Computed values

Compound, Symmetry, System, Theory, Result
L12 PdCu3, "Pm-3m, No. 221", -, DFT-PBE, bulk modulus 147 GPa
PtNi2, Immm, -3% uniaxial strain along [100], DFT-PBEsol, net magnetic moment 0.55 μB per atom